r2SCAN for the defects, against the other code's G0W0 band edges gives Al4CdBaO8 [Imm2] an E_CBM(G0W0) − EF at the n-type doping limit of 0.74 eV.
r2SCAN for the defects, against the other code's G0W0 band edges gives Sb2SiO5 [Cmc21] an E_CBM(G0W0) − EF at the n-type doping limit of 1.60 eV.
r2SCAN for the defects, against the other code's G0W0 band edges gives SrAl2O4 [P21] an E_CBM(G0W0) − EF at the n-type doping limit of -0.07 eV.